Within PBE0-D3(BJ), gaseous Al(EtCp)3 is found to have a shortest Al-C distance (centre to ligand) of 2.030 Å, a longest Al-C distance (centre to ligand) of 3.359 Å, an intrinsic atomic orbital charge on the central Al of 1.14 e and a Bader charge on the central Al of 2.29 e.
gaseous AlMe(iBu) (name: isobutyl(methyl)aluminium) was studied in ωB97X-D3(BJ), where its shortest Al-C distance (center to ligand) equals 1.969 Å, its longest Al-C distance (center to ligand) equals 1.979 Å and its C-Al-C angle equals 115 degrees.
Within PBE0-D3(BJ), gaseous Al(N(CH3)2)2(MeCp) is found to have a shortest Al-C distance (centre to ligand) of 2.189 Å, a longest Al-C distance (centre to ligand) of 2.373 Å, a Al-N distance (centre to ligand) of 1.80 Å, an intrinsic atomic orbital charge on the central Al of 1.21 e and a Bader charge on the central Al of 2.44 e.
gaseous AlMe3(CO)⁺ (doublet, cation of: carbonyltrimethylaluminium) was studied in ωB97X-D3(BJ), where its shortest Al-C distance (center to ligand) equals 1.924 Å, its longest Al-C distance (center to ligand) equals 2.305 Å, its smallest C-Al-C angle equals 95 degrees and its largest C-Al-C angle equals 144 degrees.
Within ωB97X-D3(BJ), gaseous AlMe2(nBu)⁺ (doublet, cation of: butyldimethylaluminium) is found to have a shortest Al-C distance (center to ligand) of 1.924 Å, a longest Al-C distance (center to ligand) of 2.258 Å, a smallest C-Al-C angle of 107 degrees and a largest C-Al-C angle of 140 degrees.
gaseous Al(EtCp)Me⁻ (singlet, rearranged, anion of: (ethylcyclopentadienyl)(methyl)aluminium) was studied in ωB97X-D3(BJ), where its shortest Al-C distance equals 2.062 Å.
gaseous AlH2(EtCp) was studied in PBE0-D3(BJ), where its shortest Al-C distance (centre to ligand) equals 2.229 Å, its longest Al-C distance (centre to ligand) equals 2.311 Å, its shortest Al-H distance (centre to ligand) equals 1.589 Å, its longest Al-H distance (centre to ligand) equals 1.601 Å, its intrinsic atomic orbital charge on the central Al equals 0.84 e and its Bader charge on the central Al equals 2.27 e.
Within ωB97X-D3(BJ), gaseous AlCpH2⁻ (doublet, rearranged, anion of: (cyclopentadienyl)dihydridoaluminium) (remark: the ion is at best metastable) is found to have a shortest Al-C distance of 2.139 Å and a shortest Al-H distance of 1.616 Å.
Within ωB97X-D3(BJ), gaseous Al(allyl)2 (name: bis(allyl)aluminium) is found to have a shortest Al-C distance (center to ligand) of 1.994 Å, a longest Al-C distance (center to ligand) of 3.731 Å and an allyl-Al-allyl angle of 94 degrees.
gaseous Al(allyl)3 (name: tris(allyl)aluminium) was studied in ωB97X-D3(BJ), where its shortest Al-C distance (center to ligand) equals 1.971 Å, its longest Al-C distance (center to ligand) equals 3.859 Å, its smallest allyl-Al-allyl angle equals 93 degrees and its largest allyl-Al-allyl angle equals 165 degrees.
Within ωB97X-D3(BJ), gaseous AlMe(iPr)⁻ (singlet, anion of: isopropyl(methyl)aluminium) is found to have a shortest Al-C distance (center to ligand) of 2.050 Å, a longest Al-C distance (center to ligand) of 2.066 Å and a C-Al-C angle of 98 degrees.
gaseous Al(N(CH3)2)2(EtCp) was studied in PBE0-D3(BJ), where its shortest Al-C distance (centre to ligand) equals 2.228 Å, its longest Al-C distance (centre to ligand) equals 2.301 Å, its Al-N distance (centre to ligand) equals 1.805 Å, its intrinsic atomic orbital charge on the central Al equals 1.20 e and its Bader charge on the central Al equals 2.44 e.